{"formula": "Sb diffusion along the (10-12)[1-210] symmetric tilt grain boundary in hcp Ru", "xc": "DFT-r2SCAN", "remark": "this method missed its lab check", "ΔE for moving the solute from its most stable bulk Ru site to the segregation site (negative = downhill) [eV]": -0.37}
{"formula": "W diffusion along the coincidence interface of Ru(0001) with Ti-terminated TiN(111)", "case": "matched at 16:13 surface cells, rotated by 13.9°, TiN strained by 0.3% and 0.3%", "xc": "RPBE", "remark": "the same calculation in r2SCAN missed its lab check; an idealized interface", "ΔE for moving the solute from its most stable bulk Ru site to the segregation site (negative = downhill) [eV]": -0.09}